First-principles data

[r²SCAN] PrMg3Te4 [P3m1, #156]: enthalpy of formation = -1.17 eV atom⁻¹
[r²SCAN] Mg2H(BH4)3 [C2, #5]: enthalpy of formation = -0.24 eV atom⁻¹
[r²SCAN] K2Sr3O4 [P-3m1]: enthalpy of formation = -2.31 eV atom⁻¹
[r²SCAN] Ta11Mo2Ni6 [Cmmm, #65]: enthalpy of formation = -0.16 eV atom⁻¹
[r2SCAN+rVV10] Sr2AgO2I [R-3m, #166]: enthalpy of formation = -2.06 eV atom⁻¹
[HSE] Ag2SrSnSe4 [I-42m, #121]: enthalpy of formation = -0.80 eV atom⁻¹
[GGA-PBE] ReO3-type CaHfF6: enthalpy of formation = -3.87 eV atom⁻¹
[r²SCAN] WO3 [P6]: enthalpy of formation = -2.25 eV atom⁻¹; vs lab value: WO3 (yellow, P21/c): formation enthalpy -200.8 kcal/mol (298 K)
[r2SCAN+rVV10] silicon diphosphide [I-42m, #121]: enthalpy of formation = -0.03 eV atom⁻¹
[r2SCAN+U] Rb2FeCl4 [I4/mmm, #139]: enthalpy of formation = -1.83 eV atom⁻¹
[r²SCAN] Mo4MnSiB2 [I4/mcm, #140]: enthalpy of formation = -0.46 eV atom⁻¹
[r2SCAN+rVV10] ordered YBr0.5Cl2.5 [Cm, #8]: enthalpy of formation = -2.59 eV atom⁻¹
[r2SCAN+rVV10] CsGaSnTe4 [I-4, #82]: enthalpy of formation = -0.50 eV atom⁻¹
[r2SCAN+D4] LaBr3 [P63/mmc]: enthalpy of formation = -2.15 eV atom⁻¹; vs lab value: LaBr3 (P63/m): formation enthalpy -208 kcal/mol (298 K)
[r2SCAN+rVV10] Ba2ZrO4 [I4/mmm, #139]: enthalpy of formation = -3.42 eV atom⁻¹
[HSE] CrV4O6 [P1]: enthalpy of formation = -2.49 eV atom⁻¹